Calculated properties

| Crystal | Symmetry | Theory | Remark | Result |
|---|---|---|---|---|
| MoNbGe4 | C2/m | DFT (r2SCAN) | - | elastic constant C11 357 GPa; elastic constant C12 91.9 GPa; elastic constant C13 55.8 GPa; elastic constant C22 267 GPa; elastic constant C23 124 GPa; elastic constant C33 301 GPa |
| La5Si2B8 | P4/mbm | DFT (r2SCAN) | - | electric field gradient (EFG) Vzz at silicon nuclei 1.12 ×10²¹ V/m²; Si-site field-gradient asymmetry parameter 0.30 |
| ordered TlIn0.5Ga0.5Br2 | P2/m | r2SCAN+rVV10 | - | calculated bandgap energy 1.43 eV |
| GaHfMg | P6_3/mmc | DFT (r2SCAN) | - | magnitude of CQ(Hf) 2638 MHz; position of the highest-frequency peak in the hafnium NQR spectrum 565 MHz; electric field gradient (EFG) Vzz at gallium nuclei 1.87 ×10²¹ V/m²; Ga-site field-gradient asymmetry parameter 0.00; magnitude of CQ(Ga) 7.75 MHz; position of the highest-frequency peak in the gallium NQR spectrum 3.88 MHz |
| Th5La2O13 | R3m | DFT (r2SCAN) | - | energy offset between the first and second valence bands 0.13 eV |
| In8Mg3La3 | Immm | DFT (r2SCAN) | - | formation energy per atom -0.51 eV per atom |
| Ga3O3N | P1 | DFT (r2SCAN) | - | formation energy per atom -1.60 eV per atom |
| Hf4BN3 | Pm-3m | DFT (r2SCAN) | - | σ_abs/V for a small spherical nanoparticle in water at λ = 400–700 nm 29 μm²/μm³; σ_abs/V for a small spherical nanoparticle in water at λ = 700–1350 nm 8.0 μm²/μm³ |
| IrAgNaCl6 | P-31c | DFT (r2SCAN) | - | NN Ir–Cl separation 2.34 Å; NN Na–Cl separation 2.70 Å; NN Ag–Cl separation 2.73 Å |
| RhCuNa2Cl6 | R3 | DFT (r2SCAN) | - | number of 3d electrons per copper atom in filled states 9.7; centroid of the occupied Cu 3d PDOS (E_VBM = 0) -0.88 eV; number of 4d electrons per rhodium atom in filled states 7.7; centroid of the occupied Rh 4d PDOS (E_VBM = 0) -2.25 eV; number of 3p electrons per chlorine atom in filled states 5.5; centroid of the occupied Cl 3p PDOS (E_VBM = 0) -3.31 eV |
| ReF5 | C2/c | r2SCAN+rVV10 shifted to the HSE06 gap | - | calculated onset–gap separation (E_onset − E_gap) 0.13 eV; photon energy hν at the 10 per micron onset of direct absorption 3.62 eV; direct contribution to the absorption coefficient at 589 nm 0.00 per μm; limiting efficiency of a 0.5-micrometre-thick solar cell based on the direct absorption spectrum 4.2 % |
| Tb2BaO4 | Pnma | hybrid DFT (HSE06) | 4f levels left out | calculated smallest direct band-gap energy Eg,dir 4.72 eV |